Simulation summary

## amorphous In-Ga-Zn oxide (In:Ga:Zn = 3:2:1), O atom (bonded to 3 In and 1 Zn; 2.73 Å from the defect) at an O vacancy (charge 0; the missing O was bonded to 3 In and 1 Ga; nearest metals Ga at 1.4 Å, In at 1.8 Å, In at 2.3 Å, In at 2.9 Å and Ga at 3.7 Å)
HSE06 on r2SCAN geometries results
remark: such values missed their lab check; a learned potential made the glass; the structure isn't a minimum in HSE06
quadrupole coupling C_Q of ¹⁷O: 4.23 MHz

## amorphous In-Ga-Zn oxide (In:Ga:Zn = 3:1:2), O atom (bonded to 3 In at 2.04 to 2.36 Å), defect-free, quenched sample 2
r2SCAN results
remark: such values missed their lab check; a learned potential made the glass
quadrupole coupling C_Q of ¹⁷O: 5.11 MHz
field-gradient asymmetry η: 0.76

## amorphous In-Ga-Zn oxide (In:Ga:Zn = 4:2:3), O atom (bonded to 2 In, 1 Ga and 1 Zn; 3.24 Å from the defect) at an O vacancy holding one H (charge +1; as H on metal; the missing O was bonded to 1 In, 1 Ga and 2 Zn; nearest metals Zn at 1.9 Å, Zn at 2.0 Å, Ga at 2.9 Å, Ga at 3.0 Å and In at 3.7 Å)
HSE06 on r2SCAN geometries results
remark: such values missed their lab check; a learned potential made the glass; includes a lasting rearrangement of the glass
quadrupole coupling C_Q of ¹⁷O: -3.34 MHz

## amorphous In-Zn mixed oxide with a molar In-to-Zn ratio of 1:1, O atom (bonded to 3 In and 1 Zn; 3.09 Å from the defect) at an O vacancy holding one H (charge +1; as H on metal; the missing O was bonded to 3 In and 1 Zn; nearest metals Zn at 2.0 Å, In at 2.2 Å, In at 2.2 Å, In at 2.7 Å and Zn at 3.3 Å)
r2SCAN results
remark: such values missed their lab check; a learned potential made the glass
quadrupole coupling C_Q of ¹⁷O: 3.57 MHz
field-gradient asymmetry η: 0.63

## a-InGaZnO4, O atom (bonded to 2 Ga and 1 Zn; 2.90 Å from the defect) at an O vacancy holding two H (charge 0; as two H on metals; the missing O was bonded to 1 Ga and 3 Zn; nearest metals Zn at 1.7 Å, Zn at 1.9 Å, Zn at 2.5 Å, Ga at 3.1 Å and In at 3.4 Å)
LAK on r2SCAN geometries results
remark: such values missed their lab check; a learned potential made the glass; the sign means little, as η is near 1
quadrupole coupling C_Q of ¹⁷O: 4.46 MHz

## amorphous indium gallium zinc oxide with an atomic ratio of In:Ga:Zn = 1:3:6, O atom (bonded to 1 Ga and 2 Zn at 1.80 to 1.96 Å), sample 1, generated by quenching, no defect introduced
HSE06 on r2SCAN geometries results
remark: such values missed their lab check; a learned potential made the glass
quadrupole coupling C_Q of ¹⁷O: 4.69 MHz

## amorphous indium gallium zinc oxide with an atomic ratio of In:Ga:Zn = 1:3:2, O atom (bonded to 1 In, 1 Ga and 1 Zn; 2.92 Å from the defect) at interstitial H (charge -1; as H on metal; nearest metals Zn at 1.7 Å, Zn at 1.7 Å, Zn at 2.4 Å, Zn at 3.1 Å and In at 3.1 Å)
HSE06 on r2SCAN geometries results
remark: such values missed their lab check; a learned potential made the glass; usually not the lowest form at this charge
quadrupole coupling C_Q of ¹⁷O: 4.33 MHz

## amorphous In-Zn mixed oxide with a molar In-to-Zn ratio of 2:1, O atom (neighbours In at 2.12 Å (which has 5 O), In at 2.18 Å (6 O), In at 2.22 Å (5 O), In at 2.23 Å (6 O); 2.38 Å from the defect) at an O vacancy (charge +2; the missing O was bonded to 3 In and 1 Zn; nearest metals Zn at 1.9 Å, In at 2.1 Å, In at 2.4 Å, In at 2.9 Å and In at 3.3 Å)
HSE06 on r2SCAN geometries results
remark: such values missed their lab check; a learned potential made the glass; includes a lasting rearrangement of the glass
quadrupole coupling C_Q of ¹⁷O: -1.83 MHz
field-gradient asymmetry η: 0.69